Calculated properties

Calculations on gaseous VH(NHMe)3 (name: hydridotris(methylamido)vanadium) with ωB97X-D3(BJ) yield a widest N–V–N angle of 118 °.